PBEsol ΔSCF on r²SCAN+rVV10 geometries predicts that a Ti atom (bonded to 4 F, and to N of the surface) of intact adsorbed TiF4 on clean TiN(100) (coverage 0.86 per nm²) (remark: its lab check passed, but had no case like this; less sure for a transition metal in a compound) has a Ti 2p3/2 binding energy shift relative to the substrate peak of 0.66 eV.

r²SCAN ΔSCF on r²SCAN+rVV10 geometries predicts that a surface Ti atom (bonded to 3 O, and to N of the adsorbate; 0.9 Å above the adsorbate-free surface's top heavy atom) beside the adsorbed product of the step Hf(NMe2)3* → Hf(NMe2)2* + NMe2* (earlier: Hf(NMe2)4 dissociates at its bond to NMe2) on clean anatase TiO2(101) (coverage 0.86 per nm²) (remark: its lab check passed, but had no case like this; the product may have lower forms; less sure, as electrons probably drifted into a level that the hole pulls down; less sure for a transition metal in a compound) has a Ti 2p3/2 binding energy shift relative to the substrate peak of -1.16 eV and a core-hole screening contribution to the Ti 2p3/2 BE shift relative to the substrate signal of 0.20 eV.